DFT results

LaTlS2 (R3m, No. 160); HSE06; volume per atom 29.7 Å3/atom
HfZrPtSe6 (P3m1, No. 156); r²SCAN+rVV10; formation energy per atom -1.18 eV per atom